Relaxed structures from a DFT study of Cd on Zn's site at the Te core of the 30° Shockley partial in ZnTe (F-43m)

They can include metastable forms and reference structures, such as a clean host or a free molecule. Learned potentials proposed many of the starting structures, and made any amorphous part.

Carriers that the clean core traps (288 Te and 288 Zn atoms, charge +2), relaxed in r2SCAN:
576
Lattice="23.1802 -21.2111 1.0321 21.8721 21.2111 -1.1864 0 0 17.2967" pbc="T T T"
Te 11.88 10.122 -0.565
Zn 14.389 10.996 -0.451
Zn 29.385 11.046 -0.524
Te 29.381 13.673 -0.481
Te 16.925 6.589 -0.392
Zn 19.425 7.474 -0.351
Zn 26.925 7.516 -0.409
Te 19.411 10.126 -0.38
Te 26.903 10.151 -0.427
Zn 21.908 11.014 -0.374
Te 14.418 13.663 -0.442
Zn 16.932 14.536 -0.362
Zn 24.419 14.557 -0.376
Zn 24.514 3.974 -0.266
Te 24.449 6.614 -0.348
Te 21.924 13.664 -0.347
Te 24.466 17.205 -0.296
Zn 19.513 18.093 -0.253
Te 27.228 -0.456 -0.061
Zn 22.222 0.438 -0.082
Zn 29.662 0.501 -0.078
Te 17.42 -3.985 0.15
Zn 27.427 -3.107 0.146
Te 15.005 -7.52 0.349
Te 32.583 -3.912 0.277
Zn 12.44 -3.145 0.341
Zn 32.566 -6.606 0.374
Zn 10.003 -6.681 0.584
Te 9.982 -4.062 0.656
Te 40.175 -4.016 0.749
Zn 35.125 -3.14 0.651
Zn 5.089 -3.107 0.835
Te 42.845 -0.46 0.924
Te 5.205 -0.453 0.998
Te 35.367 -0.451 0.951
Zn 40.377 0.452 0.969
Zn 2.744 0.47 1.052
Te 40.561 3.096 1.181
Zn 5.512 3.988 1.299
Zn 35.693 4.095 1.333
Te 35.677 6.705 1.405
Zn 33.169 0.727 1.541
Zn 8.103 7.483 1.484
Te 10.692 3.001 1.58
Te 33.182 3.286 1.598
Zn 30.652 7.573 1.612
Te 30.648 10.192 1.623
Zn 13.177 3.932 1.721
Te 13.155 6.591 1.671
Te 28.19 6.643 1.748
Te 15.653 10.127 1.721
Zn 25.651 11.03 1.743
Zn 28.148 14.561 1.698
Zn 28.224 4.012 1.822
Te 20.695 6.604 1.82
Zn 15.66 7.469 1.757
Zn 23.184 7.493 1.811
Te 23.162 10.137 1.787
Zn 18.157 11.006 1.778
Te 18.181 13.662 1.8
Te 25.657 13.672 1.775
Zn 20.685 14.549 1.821
Te 18.273 3.073 1.87
Te 25.777 3.082 1.905
Zn 20.763 3.958 1.899
Te 20.744 17.202 1.899
Zn 23.248 18.108 1.882
Te 15.983 -0.469 2.08
Te 23.488 -0.454 2.097
Te 30.964 -0.442 2.111
Zn 11.154 0.376 2.062
Zn 18.461 0.433 2.055
Zn 25.956 0.445 2.081
Te 26.163 -18.099 2.291
Zn 21.193 -17.208 2.316
Te 21.164 -3.976 2.264
Te 28.73 -3.969 2.335
Zn 16.159 -3.107 2.305
Zn 23.652 -3.099 2.257
Te 21.254 -14.565 2.392
Te 28.756 -14.571 2.41
Zn 23.759 -13.678 2.378
Te 23.776 -11.028 2.396
Zn 26.28 -10.154 2.418
Zn 18.783 -10.141 2.429
Te 18.747 -7.501 2.402
Te 26.268 -7.498 2.378
Zn 21.238 -6.622 2.356
Zn 28.774 -6.637 2.433
Zn 31.24 -3.119 2.386
Zn 16.308 -13.649 2.477
Te 31.302 -11.06 2.506
Te 16.288 -11.02 2.511
Zn 13.751 -6.666 2.524
Te 13.705 -4.037 2.472
Zn 33.809 -10.184 2.61
Te 33.825 -7.504 2.559
Zn 11.278 -10.169 2.675
Te 11.266 -7.547 2.717
Zn 36.346 -6.669 2.746
Te 36.4 -3.996 2.817
Zn 8.788 -3.118 2.857
Zn 38.937 -3.129 2.915
Te 6.301 -4.012 2.97
Te 8.846 -0.484 3.046
Te 39.104 -0.466 3.112
Zn 36.671 0.503 3.136
Zn 44.103 0.455 3.101
Te 1.527 -0.448 3.216
Zn 6.43 0.507 3.16
Zn 39.359 4.015 3.357
Te 6.779 3.122 3.462
Te 36.854 3.124 3.467
Zn 9.353 3.963 3.64
Zn 34.427 7.57 3.589
Te 9.352 6.614 3.671
Zn 31.886 4.122 3.78
Te 31.924 6.726 3.758
Zn 11.875 7.461 3.812
Te 11.884 10.134 3.762
Zn 29.387 11.052 3.8
Te 29.388 13.681 3.842
Te 14.509 3.068 3.924
Te 16.935 6.605 3.936
Zn 26.924 7.517 3.914
Te 19.414 10.133 3.945
Te 26.905 10.153 3.897
Zn 14.393 11.001 3.875
Te 14.42 13.667 3.883
Zn 24.422 14.562 3.948
Te 29.487 3.119 3.99
Zn 17.003 3.958 4.016
Te 24.448 6.614 3.975
Zn 19.433 7.484 3.976
Zn 21.911 11.019 3.951
Te 21.927 13.669 3.977
Zn 16.934 14.537 3.963
Te 24.473 17.211 4.029
Te 22.037 3.077 4.077
Zn 24.511 3.974 4.056
Zn 19.512 18.092 4.071
Te 19.732 -0.453 4.239
Zn 22.21 0.437 4.235
Zn 29.664 0.501 4.248
Te 12.373 -0.503 4.34
Te 27.231 -0.455 4.264
Zn 14.804 0.454 4.256
Te 24.932 -3.975 4.436
Zn 19.896 -3.095 4.414
Te 22.417 -18.108 4.469
Zn 24.93 -17.209 4.463
Te 25.002 -14.562 4.537
Te 22.499 -7.499 4.522
Zn 24.996 -6.627 4.528
Te 17.417 -3.985 4.473
Zn 27.427 -3.106 4.47
Te 17.523 -14.56 4.625
Zn 20.022 -13.672 4.562
Zn 27.517 -13.69 4.577
Te 20.025 -11.028 4.586
Te 27.54 -11.032 4.587
Zn 22.523 -10.148 4.556
Te 30.058 -7.499 4.611
Zn 17.489 -6.627 4.565
Te 32.583 -3.914 4.6
Zn 12.453 -3.127 4.626
Zn 15.036 -10.154 4.686
Zn 30.055 -10.175 4.663
Te 15.006 -7.523 4.679
Zn 32.565 -6.608 4.697
Te 12.538 -11.021 4.821
Zn 10.017 -6.686 4.899
Te 10.01 -4.063 4.964
Zn 35.125 -3.14 4.975
Te 40.174 -4.016 5.073
Zn 5.097 -3.098 5.153
Te 42.837 -0.46 5.244
Te 35.369 -0.452 5.276
Te 5.26 -0.446 5.335
Zn 10.083 0.386 5.323
Zn 40.372 0.453 5.29
Zn 2.782 0.464 5.396
Te 40.558 3.097 5.505
Zn 5.529 3.983 5.633
Zn 35.694 4.093 5.657
Te 35.679 6.703 5.729
Te 10.582 2.999 5.8
Zn 8.114 7.465 5.846
Zn 33.171 0.727 5.867
Te 33.183 3.285 5.923
Zn 30.652 7.575 5.935
Te 30.649 10.195 5.947
Zn 13.139 3.854 6.03
Te 13.127 6.539 5.993
Te 15.643 10.109 6.046
Zn 28.145 14.557 6.023
Zn 28.222 4.013 6.145
Te 20.7 6.607 6.145
Te 28.19 6.643 6.072
Zn 15.633 7.444 6.082
Zn 23.188 7.494 6.136
Te 23.163 10.138 6.11
Zn 18.149 10.996 6.103
Zn 25.652 11.029 6.067
Te 18.177 13.654 6.125
Te 25.655 13.67 6.098
Zn 20.681 14.544 6.145
Te 18.284 3.076 6.201
Te 25.775 3.083 6.228
Zn 20.771 3.962 6.227
Te 20.741 17.198 6.223
Zn 23.244 18.103 6.206
Te 16.027 -0.468 6.431
Te 23.482 -0.453 6.417
Te 30.966 -0.442 6.436
Zn 18.494 0.438 6.397
Zn 25.952 0.445 6.404
Te 26.176 -18.102 6.619
Zn 21.19 -17.207 6.639
Te 21.163 -3.976 6.586
Zn 16.154 -3.114 6.631
Zn 23.651 -3.098 6.58
Te 21.253 -14.564 6.715
Te 28.763 -14.576 6.747
Zn 23.757 -13.676 6.699
Te 23.775 -11.026 6.719
Zn 26.279 -10.153 6.739
Te 18.747 -7.5 6.726
Te 26.268 -7.497 6.701
Zn 21.238 -6.622 6.68
Te 28.731 -3.968 6.658
Zn 31.24 -3.119 6.71
Zn 16.31 -13.651 6.802
Te 31.305 -11.071 6.844
Te 16.289 -11.023 6.836
Zn 18.783 -10.14 6.753
Zn 13.748 -6.646 6.845
Zn 28.773 -6.635 6.753
Te 13.692 -4.017 6.793
Zn 33.807 -10.181 6.938
Te 33.825 -7.502 6.885
Zn 11.277 -10.159 7.001
Te 11.263 -7.536 7.047
Zn 36.346 -6.668 7.071
Te 36.4 -3.995 7.141
Zn 8.789 -3.152 7.142
Zn 38.938 -3.128 7.239
Te 6.296 -4.018 7.294
Te 8.952 -0.565 7.429
Te 39.106 -0.465 7.438
Zn 44.091 0.457 7.417
Te 1.509 -0.451 7.528
Zn 6.511 0.44 7.539
Zn 36.673 0.503 7.462
Zn 39.36 4.014 7.683
Te 6.782 3.074 7.802
Te 36.854 3.124 7.792
Zn 34.427 7.569 7.912
Zn 9.361 3.824 7.99
Te 9.368 6.524 8.015
Zn 31.885 4.122 8.103
Te 31.923 6.726 8.081
Zn 11.867 7.447 8.133
Te 11.88 10.122 8.083
Zn 29.385 11.047 8.125
Te 14.47 3.039 8.247
Zn 26.925 7.516 8.239
Te 26.903 10.151 8.221
Zn 14.389 10.997 8.197
Te 14.419 13.663 8.206
Te 29.381 13.674 8.168
Te 29.486 3.119 8.313
Zn 16.972 3.936 8.331
Te 16.925 6.589 8.257
Te 24.449 6.614 8.301
Zn 19.425 7.474 8.297
Te 19.411 10.126 8.268
Zn 21.908 11.014 8.275
Te 21.924 13.664 8.301
Zn 16.932 14.536 8.286
Zn 24.42 14.557 8.273
Te 22.042 3.078 8.403
Zn 24.515 3.975 8.382
Te 24.466 17.205 8.352
Zn 19.513 18.093 8.395
Zn 14.692 0.402 8.536
Te 12.244 -0.578 8.588
Te 19.749 -0.455 8.574
Te 27.228 -0.456 8.587
Zn 22.223 0.438 8.566
Zn 29.662 0.501 8.57
Zn 19.899 -3.098 8.739
Te 22.414 -18.107 8.791
Zn 24.926 -17.207 8.781
Te 22.499 -7.499 8.847
Te 17.42 -3.985 8.798
Te 24.931 -3.976 8.759
Zn 27.427 -3.107 8.794
Te 24.997 -14.56 8.858
Zn 20.024 -13.672 8.887
Zn 27.508 -13.681 8.897
Te 20.026 -11.029 8.91
Te 27.537 -11.025 8.909
Zn 22.524 -10.148 8.881
Te 30.057 -7.489 8.934
Zn 17.489 -6.626 8.891
Zn 24.997 -6.629 8.853
Te 32.584 -3.912 8.925
Te 17.524 -14.561 8.95
Zn 15.036 -10.151 9.008
Zn 30.05 -10.158 8.982
Te 15.005 -7.52 8.997
Zn 32.566 -6.606 9.022
Zn 12.441 -3.145 8.989
Te 12.539 -11.022 9.142
Zn 10.003 -6.68 9.232
Te 9.982 -4.062 9.304
Zn 35.125 -3.14 9.3
Te 40.175 -4.016 9.397
Zn 5.089 -3.106 9.483
Te 5.205 -0.452 9.647
Te 35.367 -0.451 9.6
Te 42.845 -0.459 9.572
Zn 40.377 0.452 9.617
Zn 2.745 0.471 9.7
Te 40.561 3.096 9.83
Zn 5.512 3.989 9.947
Zn 35.693 4.095 9.981
Te 35.677 6.705 10.053
Zn 8.103 7.483 10.132
Zn 33.169 0.727 10.19
Te 10.692 3.002 10.228
Te 33.182 3.286 10.246
Te 13.155 6.591 10.319
Zn 30.652 7.573 10.26
Te 30.648 10.192 10.271
Zn 28.148 14.561 10.347
Zn 13.177 3.933 10.37
Te 28.19 6.643 10.396
Zn 15.66 7.469 10.405
Te 15.653 10.128 10.37
Te 23.162 10.137 10.435
Zn 18.157 11.006 10.426
Zn 25.651 11.03 10.392
Te 18.181 13.662 10.448
Te 25.657 13.672 10.423
Te 18.273 3.073 10.518
Zn 20.763 3.958 10.547
Zn 28.224 4.012 10.47
Te 20.695 6.604 10.468
Zn 23.184 7.493 10.46
Zn 20.685 14.549 10.469
Te 20.744 17.202 10.547
Zn 23.248 18.108 10.531
Te 25.777 3.082 10.553
Te 15.983 -0.469 10.728
Te 23.488 -0.454 10.745
Zn 11.155 0.376 10.711
Zn 18.462 0.434 10.704
Zn 25.956 0.445 10.73
Te 30.964 -0.442 10.76
Te 26.163 -18.099 10.94
Te 21.164 -3.976 10.913
Zn 23.652 -3.099 10.905
Zn 21.193 -17.208 10.965
Te 21.254 -14.565 11.04
Zn 23.759 -13.678 11.026
Te 23.776 -11.028 11.044
Te 26.268 -7.498 11.026
Zn 21.238 -6.622 11.004
Te 28.73 -3.969 10.983
Zn 16.159 -3.107 10.954
Zn 31.24 -3.119 11.035
Te 28.756 -14.571 11.058
Zn 16.308 -13.649 11.126
Zn 26.28 -10.154 11.066
Zn 18.783 -10.141 11.077
Te 18.747 -7.501 11.051
Zn 28.774 -6.637 11.081
Te 13.705 -4.037 11.12
Te 31.302 -11.06 11.154
Te 16.288 -11.02 11.159
Te 33.825 -7.504 11.208
Zn 13.751 -6.666 11.172
Zn 11.278 -10.169 11.324
Zn 33.809 -10.184 11.259
Te 11.266 -7.547 11.365
Zn 36.346 -6.669 11.394
Te 36.4 -3.996 11.465
Zn 8.789 -3.118 11.505
Te 6.302 -4.011 11.619
Zn 38.937 -3.129 11.563
Te 8.846 -0.483 11.694
Zn 44.103 0.455 11.749
Te 39.104 -0.466 11.76
Zn 6.43 0.508 11.809
Zn 36.671 0.503 11.785
Te 1.526 -0.448 11.864
Zn 39.359 4.015 12.006
Te 6.778 3.123 12.111
Te 36.854 3.124 12.116
Zn 34.427 7.57 12.238
Zn 9.353 3.963 12.288
Te 9.352 6.614 12.32
Zn 31.886 4.122 12.428
Te 31.924 6.726 12.406
Te 11.883 10.135 12.41
Zn 29.387 11.052 12.448
Zn 11.875 7.462 12.461
Te 26.905 10.152 12.545
Zn 14.393 11.001 12.523
Te 14.42 13.667 12.532
Te 29.388 13.68 12.491
Te 14.509 3.068 12.572
Te 29.487 3.119 12.638
Te 16.934 6.605 12.585
Te 24.448 6.614 12.624
Zn 19.433 7.484 12.624
Zn 26.924 7.517 12.562
Te 19.414 10.133 12.593
Zn 21.911 11.019 12.599
Te 21.926 13.669 12.626
Zn 16.934 14.537 12.611
Zn 24.422 14.562 12.597
Te 22.037 3.077 12.725
Zn 17.003 3.958 12.664
Zn 24.511 3.973 12.705
Te 24.472 17.211 12.677
Zn 19.512 18.092 12.719
Te 19.732 -0.453 12.888
Te 27.231 -0.455 12.913
Zn 22.21 0.437 12.884
Zn 14.804 0.454 12.904
Zn 29.664 0.501 12.896
Te 12.373 -0.503 12.989
Te 22.417 -18.108 13.117
Zn 24.93 -17.209 13.112
Te 17.417 -3.985 13.122
Te 24.932 -3.975 13.084
Zn 19.896 -3.095 13.063
Zn 27.427 -3.106 13.118
Te 25.002 -14.562 13.185
Zn 20.022 -13.672 13.21
Zn 27.517 -13.69 13.225
Te 20.025 -11.028 13.234
Te 27.54 -11.032 13.235
Zn 22.523 -10.148 13.204
Te 22.499 -7.499 13.171
Zn 17.488 -6.627 13.213
Zn 24.996 -6.627 13.177
Te 32.583 -3.914 13.249
Te 17.523 -14.56 13.273
Zn 15.036 -10.154 13.334
Zn 30.055 -10.175 13.311
Te 15.006 -7.523 13.327
Te 30.058 -7.499 13.26
Zn 32.565 -6.608 13.346
Zn 12.453 -3.128 13.274
Te 12.538 -11.021 13.469
Zn 10.017 -6.686 13.547
Te 10.01 -4.063 13.612
Zn 35.125 -3.14 13.624
Te 40.174 -4.016 13.722
Zn 5.097 -3.098 13.802
Te 35.369 -0.452 13.924
Te 42.837 -0.46 13.892
Zn 40.371 0.453 13.938
Te 5.259 -0.446 13.983
Zn 10.082 0.385 13.969
Zn 2.781 0.464 14.044
Te 40.558 3.096 14.153
Zn 5.528 3.983 14.282
Zn 35.694 4.093 14.305
Te 10.582 2.998 14.449
Te 35.679 6.703 14.377
Zn 33.171 0.727 14.515
Zn 8.113 7.464 14.494
Te 33.183 3.285 14.571
Te 13.127 6.539 14.641
Zn 30.652 7.574 14.584
Te 30.649 10.194 14.595
Zn 13.139 3.854 14.679
Te 28.189 6.643 14.72
Zn 15.633 7.444 14.73
Te 15.643 10.109 14.695
Zn 25.652 11.028 14.715
Te 25.655 13.67 14.747
Zn 28.145 14.556 14.671
Te 18.284 3.075 14.849
Zn 28.222 4.013 14.794
Te 20.7 6.607 14.793
Zn 23.188 7.494 14.784
Te 23.163 10.138 14.759
Zn 18.148 10.995 14.752
Te 18.177 13.654 14.773
Zn 20.681 14.544 14.794
Te 25.775 3.083 14.877
Zn 20.771 3.962 14.876
Te 20.74 17.197 14.871
Zn 23.244 18.103 14.854
Zn 18.493 0.438 15.046
Te 16.027 -0.468 15.08
Te 23.482 -0.453 15.065
Te 30.966 -0.442 15.085
Zn 25.952 0.445 15.052
Te 21.163 -3.976 15.235
Zn 23.651 -3.098 15.229
Te 26.175 -18.102 15.268
Zn 21.19 -17.208 15.287
Zn 23.756 -13.676 15.348
Te 26.268 -7.497 15.349
Zn 21.238 -6.622 15.328
Te 28.731 -3.968 15.306
Zn 16.154 -3.113 15.279
Te 21.253 -14.564 15.363
Te 28.763 -14.576 15.395
Te 23.775 -11.027 15.367
Zn 26.279 -10.153 15.388
Zn 18.783 -10.141 15.402
Te 18.747 -7.5 15.375
Zn 28.773 -6.635 15.401
Te 13.691 -4.017 15.442
Zn 31.24 -3.119 15.358
Zn 16.309 -13.651 15.451
Te 31.305 -11.071 15.493
Te 16.289 -11.023 15.484
Te 33.825 -7.502 15.533
Zn 13.747 -6.645 15.493
Zn 11.277 -10.16 15.65
Zn 33.807 -10.181 15.586
Te 11.263 -7.536 15.695
Zn 36.346 -6.668 15.719
Te 36.4 -3.996 15.79
Zn 8.788 -3.154 15.79
Te 6.296 -4.019 15.942
Zn 38.938 -3.128 15.888
Te 8.951 -0.566 16.075
Te 39.106 -0.465 16.086
Zn 36.673 0.503 16.11
Zn 44.09 0.457 16.065
Te 1.508 -0.451 16.176
Zn 6.511 0.44 16.187
Zn 39.36 4.014 16.331
Te 36.854 3.124 16.441
Te 6.781 3.073 16.451
Zn 9.361 3.824 16.638
Zn 34.427 7.569 16.56
Te 9.368 6.524 16.664
Te 31.923 6.726 16.73
Zn 31.885 4.122 16.752
Zn 11.867 7.446 16.781
Te 14.47 3.039 16.895
Te 29.486 3.119 16.962
Zn 16.972 3.935 16.979
Te 22.042 3.078 17.052
Te 12.243 -0.578 17.234
Te 19.749 -0.455 17.223
Zn 14.691 0.401 17.184
Te 22.414 -18.107 17.439
Zn 24.926 -17.207 17.43
Te 24.931 -3.976 17.408
Zn 19.898 -3.098 17.387
Te 24.997 -14.56 17.506
Zn 20.024 -13.672 17.535
Zn 27.508 -13.681 17.545
Zn 22.524 -10.148 17.529
Te 22.499 -7.5 17.495
Zn 17.489 -6.627 17.539
Zn 24.997 -6.629 17.501
Te 17.524 -14.561 17.599
Te 20.026 -11.029 17.559
Te 27.537 -11.025 17.557
Zn 30.049 -10.159 17.63
Te 30.057 -7.489 17.582
Zn 15.036 -10.151 17.656
Te 12.539 -11.022 17.791
